Computed values

detailed balance with unit sticking on rev-vdW-DF2 run on Al(C2H5)Cl2 adsorbed on the Al/Sc termination of Al3Sc(111) (remark: this method missed its lab check on binding energies) finished: log10 of the rate constant for desorption in s⁻¹ at 200 °C = -1.4, log10 of the rate constant for desorption in s⁻¹ at 300 °C = 1.8, log10 of the rate constant for desorption in s⁻¹ at 400 °C = 4.1